Computed values

Formula & Case & Functional & Remark & ε(+1/-1) relative to the valence band maximum of bixbyite In2O3 [eV] \\
\hline
interstitial H near the interface of amorphous Al2O3 on bixbyite In2O3(001) & 0.4 Å into the amorphous Al2O3 from interface 2, bonded to 1 O at charge +1, bonded to 1 In at charge -1 & r²SCAN & one site in one model; one charge is only metastable; the same calculation in HSE06 missed its lab check & 3.45 \\